DFT results

According to ωB97M-V//ωB97X-D3(BJ), gaseous Cr(C6H6) (name: (benzene)chromium) has a quintet electronic energy relative to the septet of 0.25 eV.